Calculations on adsorbed SiH₃I on Sc–Si-terminated ScSi(010) (lattice constants ordered c < a < b) with rev-vdW-DF2 (remark: a pose with a barely broken bond is lower; some starts fell apart, so it may be short-lived) yield a shortest Si–Sc bond length between adsorbate and surface of 2.74 Å, a shortest bond from adsorbate Si to surface Si of 2.88 Å, a shortest H–Sc bond length between adsorbate and surface of 1.98 Å, a shortest I–Sc bond length between adsorbate and surface of 3.23 Å, a d_max(Si-H) within the adsorbate of 1.67 Å and a r(Si–I) within the adsorbate of 2.82 Å.